Computed values

aqueous NH2O⁻ cleavage of the Si-Sb bond of the SiH2(OH)-SbH2 cluster, a model of antimony-doped silicon, associative pathway, 3 additional explicit waters, etchant concentration 1 mol/L
functional: PBE0-D3(BJ)/SMD//B3LYP-D4
remark: this method missed its lab check
Gibbs energy of the product complex relative to the separated reactants (25 °C): -66.2 kJ/mol